Calculated properties

- gaseous Se(SiMe3)Cl, name: chloro(trimethylsilyl)selenium: binary-encounter-Bethe (BEB) theory on G0W0 levels//ωB97X-D3(BJ) (remark: not checked against measurements) Maxwellian-averaged ionization rate coefficient at an electron temperature of 2 eV 6.9e-16 m³/s, Maxwellian-averaged ionization rate coefficient at an electron temperature of 3 eV 5.2e-15 m³/s, Maxwellian-averaged ionization rate coefficient at an electron temperature of 5 eV 3.2e-14 m³/s, Maxwellian-averaged ionization rate coefficient at an electron temperature of 10 eV 1.6e-13 m³/s